Calculated properties

Sr3CaGe2 (Ibam) by r2SCAN => modulus of rigidity 14.9 GPa, Young's modulus of elasticity 37.3 GPa, Poisson's ratio σ 0.25, density ρ 3.63 g cm⁻³, B 22.8 GPa, universal anisotropy index (5G_V/GR + KV/KR − 6) 1.4
BaTa2O3(PO4)2 (R-3m) by r2SCAN => compression modulus 88 GPa
MnGe3I8 (R-3m) by HSE06 => maximum absolute local magnetic moment on Mn (atomic-sphere integration) 4.63 μ_B
Cs3LaF6 (C2/m) by r2SCAN => me* at 5° from the (100) plane normal 0.47 m_0, conduction-band effective mass along b 0.51 m_0, electron mass 5° off the c-axis 0.60 m_0